Computed values

Cr3Al4 [I4/mmm], -2.4% biaxial strain in the (001) plane | DFT-PBEsol | total magnetic moment per atom: 0.27 μB per atom
VNiSc<sub>2</sub>O<sub>6</sub> [R3] | DFT-r2SCAN (remark: doubtful) | highest spin moment of any atom: 1.625 μ_B
Al<sub>4</sub>Cu<sub>2</sub>Ir [Cmmm] | PET-OMAD-S (machine-learned potential) | bulk modulus B: 134 GPa
Cd8RhU2 [P4/mmm] | PET-OMat-S (machine-learned potential) (remark: without LO-TO splitting) | highest phonon wavenumber at q = 0 (without LO–TO splitting): 191 1/cm
Na2ScAsSe2S2 [No. 10] | DFT-PBEsol | computed smallest direct gap: 1.573 eV
ZnCd<sub>3</sub>Te<sub>4</sub> [R3m] | SevenNet-l3i5 (machine-learned potential) (remark: without LO-TO splitting) | highest phonon wavenumber at q = 0 (without LO–TO splitting): 166 1/cm
Bi<sub>2</sub>CN<sub>2</sub>O<sub>2</sub> [P-3m1], +1.2% biaxial strain in the (10-10) plane | DFT-PBEsol | volume per atom: 15.6 Å³/atom
SrMnO3 [R-3c] | DFT-HSE06 (remark: not the ground state) | total magnetic moment per atom: 0.60 μB per atom